First-principles data

Formula & Space group & System & Method & Remark & Result & observed \\
\hline
Gd6MnPo2 & P-62m & - & r2SCAN & - & total magnetic moment per atom 4.98 μ_B/atom & - \\
Co2Fe13 & #12 & - & r2SCAN & - & E_surf for the lowest-energy termination of the most easily formed face 2.38 J/m²; WF of the most easily formed facet in its most stable termination 3.72 eV & - \\
Cu3LiNi2 & #166 & - & r2SCAN & - & shear elastic modulus 60 GPa; Young's modulus (Y) 159 GPa & - \\
KLiMgTe2 & #10 & - & r2SCAN & - & total magnetic moment per atom 0.00 μ_B/atom & - \\
Tl2Se (thallium(I) selenide) & #164 & - & rev-vdW-DF2 & - & mass per unit volume 8.26 g/cc; energy relative to competing phases 8 meV/atom; Fermi-level density of states 0.04 per eV per atom & Tl2Se (phase not stated): density = 9.05 g/cm³ (298 K) \\
CrGa2 & #123 & - & r2SCAN & - & mass per unit volume 6.18 g/cc; energy relative to competing phases 37 meV/atom; cohesive energy 3.13 eV atom⁻¹; Fermi-level density of states 0.50 per eV per atom & - \\
VMo5 & Cmmm & - & r2SCAN & - & total magnetic moment per atom 0.00 μ_B/atom & - \\
NdCrO3 (neodymium chromite) & #62 & - & r2SCAN+U & - & shear elastic modulus 100 GPa; Young's modulus (Y) 255 GPa & - \\
K2Se5Th2 & #64 & - & r2SCAN+rVV10 & - & total magnetic moment per atom 0.00 μ_B/atom & - \\
Al6C3N2 & #166 & - & r2SCAN & - & shear elastic modulus 119 GPa; Young's modulus (Y) 292 GPa & - \\
SrLa17Sc6O36 & P1 & (001) surface & r2SCAN & - & surface energy 1.01 J/m² & - \\
BaZnSnS4 & Fdd2 & - & r2SCAN+rVV10 & - & mass per unit volume 4.03 g/cc; energy relative to competing phases 10 meV/atom; cohesive energy 4.06 eV atom⁻¹ & density = 3.99 g/cm³ (calculated from lattice parameters) \\
BNbNi2O6 & #62 & - & r2SCAN+U & - & shear elastic modulus 91 GPa; Young's modulus (Y) 235 GPa & - \\
Ag2ZnSnS4 (silver zinc tin sulfide) & #7 & - & HSE06 & - & total magnetic moment per atom 0.00 μ_B/atom & - \\
HoInZn & #194 & - & r2SCAN & - & bulk modulus K 73 GPa & - \\
NaLiO & P4/nmm & - & r2SCAN & - & ΔEf -1.66 eV atom⁻¹ & - \\
AgO4Pd3 & #223 & - & r2SCAN & - & largest atomic magnetic moment 0.17 Bohr magnetons; magnetization 0.05 T; absolute value of the spin polarization at EF 36 %; min(E_non-FM) − EFM 8 meV per magnetic atom & - \\
CeGeTi(001) surface & #139 & - & r2SCAN & on (001), next to Ce and Ge & Ea(H2* dissociation, r2SCAN) 0.30 eV; H2 dissociation TS energy (r2SCAN) -0.21 eV & - \\
Y5ScN6 & C2/m & - & TASK & - & calculated difference between the minimum direct gap and the fundamental gap with the TASK functional 0.46 eV & - \\
AsO6SbTl2 & #146 & - & r2SCAN+rVV10 & - & cell volume per atom 16.3 Å^3/atom & - \\
orthorhombic lithium indium diselenide & - & - & r2SCAN+rVV10 & - & mass per unit volume 4.48 g/cc; energy relative to competing phases -54 meV/atom; cohesive energy 3.44 eV atom⁻¹ & density = 4.47 g/cm³ (orthorhombic) \\
Ag6Au5 & #12 & - & r2SCAN+rVV10 & - & mass per unit volume 13.91 g/cc; energy relative to competing phases 70 meV/atom; cohesive energy 3.47 eV atom⁻¹; Fermi-level density of states 0.26 per eV per atom & - \\
BiFPbSe2 & #129 & - & r2SCAN+rVV10 & - & cell volume per atom 24.7 Å^3/atom & - \\
O4SbSc & #13 & - & HSE06 & - & calculated smallest valence-to-conduction band separation at the same k-point 4.80 eV; calculated fundamental gap including spin–orbit effects 4.76 eV & - \\
LaMgNi2(001) surface & #62 & - & the study of adsorption in HSE06 (starting from r2SCAN's structures) & - & hybrid-DFT (HSE06) adsorption energy for *H -0.59 eV; hybrid-DFT (HSE06) adsorption energy for *S -2.407 eV; hydrogen adsorption energy minus sulfur adsorption energy with the HSE06 hybrid functional 1.81 eV & - \\
Cd4Se3S & Pmn21 & - & r2SCAN & - & mass per unit volume 5.34 g/cc; energy relative to competing phases 2 meV/atom; cohesive energy 2.63 eV atom⁻¹ & - \\
InO40Sc15Sr16 & #8 & - & r2SCAN & - & mass per unit volume 4.50 g/cc; energy relative to competing phases 76 meV/atom; cohesive energy 6.19 eV atom⁻¹ & - \\
MgPd5Si & #123 & - & r2SCAN & - & bulk modulus K 155 GPa & - \\
C6H12O & #7 & - & r2SCAN+rVV10 & - & lattice energy 87.7 kJ/mol & - \\
FeRh4Si2(011) surface & #62 & - & r2SCAN & - & work function Φ 4.76 eV & - \\
Nd2W3O12 (neodymium tungstate) & #60 & - & r2SCAN & - & mass per unit volume 4.35 g/cc; energy relative to competing phases 53 meV/atom & Nd2W3O12 (C2/c): density = 7030 kg/m³ \\
δ1-molybdenum mononitride & - & neutral N vacancy (V(N)) & r2SCAN with the RPA's correction & - & formation energy of a neutral N vacancy including the random phase approximation correction -0.07 eV & - \\